{"compound": "YRu2Ga2C", "space_group": "P4/mmm, No. 123", "method": "r2SCAN", "bulk modulus [GPa]": 174}
{"compound": "La3GaSn6", "space_group": "Cmmm, No. 65", "method": "r2SCAN", "bulk modulus [GPa]": 55}
{"compound": "ScCu4In", "space_group": "F-43m, No. 216", "method": "r2SCAN", "bulk modulus [GPa]": 128}
{"compound": "UPt3", "space_group": "P63/mmc, No. 194", "method": "r2SCAN", "bulk modulus [GPa]": 205, "observed": "bulk modulus 209 GPa"}
{"compound": "YAl3O6", "space_group": "C2/c, No. 15", "method": "r2SCAN", "bulk modulus [GPa]": 171}
{"compound": "KTl(HF2)2", "space_group": "I422, No. 97", "method": "r2SCAN", "bulk modulus [GPa]": 32}
{"compound": "FeGa2F9", "space_group": "P-3m1, No. 164", "method": "r²SCAN+U", "bulk modulus [GPa]": 123}
{"compound": "CaNiSi", "space_group": "P21/c, No. 14", "method": "r2SCAN", "bulk modulus [GPa]": 60}
{"compound": "CaV2TeO8", "space_group": "C2/m", "method": "r2SCAN", "bulk modulus [GPa]": 60}
{"compound": "MgCoP2O7", "space_group": "P-1, No. 2", "method": "r²SCAN+U", "bulk modulus [GPa]": 117}
{"compound": "VWSi4", "space_group": "C2/m", "method": "r2SCAN", "bulk modulus [GPa]": 209}
{"compound": "CuF3", "space_group": "R-3c, No. 167", "method": "r2SCAN", "bulk modulus [GPa]": 50}
{"compound": "FePd2Ag", "space_group": "R-3m, No. 166", "method": "r2SCAN", "bulk modulus [GPa]": 151}
{"compound": "C18H38Cl4CrO4Zn2", "space_group": "P-1", "method": "r²SCAN+rVV10", "bulk modulus [GPa]": 12}
{"compound": "La2CuZn3Al4", "space_group": "P-4m2", "method": "r2SCAN", "bulk modulus [GPa]": 81}
{"compound": "C24H44Cu2O10", "space_group": "P-1, No. 2", "method": "r²SCAN+rVV10", "bulk modulus [GPa]": 8}
{"compound": "Ti6GeBi2", "space_group": "P-62m", "method": "r2SCAN", "bulk modulus [GPa]": 113}
{"compound": "Ba2MgIn2P4", "space_group": "C2/m", "method": "r²SCAN+rVV10", "bulk modulus [GPa]": 51}
{"compound": "Mg2Ag2Ga3", "space_group": "C2/m, No. 12", "method": "r2SCAN", "bulk modulus [GPa]": 71}
{"compound": "PBr7", "space_group": "Pnma, No. 62", "method": "r²SCAN+rVV10", "bulk modulus [GPa]": 12}
{"compound": "Ag2Zn4Al3", "space_group": "C2/m", "method": "r2SCAN", "bulk modulus [GPa]": 90}
{"compound": "YAgCr2O8", "space_group": "I-4m2, No. 119", "method": "r2SCAN", "bulk modulus [GPa]": 98}
{"compound": "LaPtAuGa2", "space_group": "P4/nmm", "method": "r2SCAN", "bulk modulus [GPa]": 115}
{"compound": "O1-NiO2", "space_group": "P-3m1", "method": "r²SCAN+U+rVV10", "bulk modulus [GPa]": 84}
{"compound": "K4Ru(NO2)6", "space_group": "R-3", "method": "r2SCAN", "bulk modulus [GPa]": 20}
{"compound": "NiIr3B3", "space_group": "R-3", "method": "r2SCAN", "bulk modulus [GPa]": 258}
{"compound": "C15H10KNO5", "space_group": "P21, No. 4", "method": "r²SCAN+rVV10", "bulk modulus [GPa]": 24}
{"compound": "W3MoTe4Se4", "space_group": "P3m1, No. 156", "method": "r²SCAN+rVV10", "bulk modulus [GPa]": 46}
{"compound": "Ag2TeO5", "space_group": "Cc, No. 9", "method": "r2SCAN", "bulk modulus [GPa]": 90}
{"compound": "Mg7Si8O22(O2)", "space_group": "C2/m, No. 12", "method": "r2SCAN", "bulk modulus [GPa]": 93}
{"compound": "Y6AuIn5", "space_group": "Cmmm, No. 65", "method": "r2SCAN", "bulk modulus [GPa]": 66}
{"compound": "Ba6Y2Ti4O17", "space_group": "P63/mmc, No. 194", "method": "r2SCAN", "bulk modulus [GPa]": 112}